Computed values

PBEsol run on Sc3Tl2InTe6 in C2/m finished: lowest optical phonon at the zone centre (negative if imaginary) = 39.13 cm⁻¹
HSE06 run on Cs3F4Fr3H2 in C2/m, monoclinic finished: calculated band gap = 3.86 eV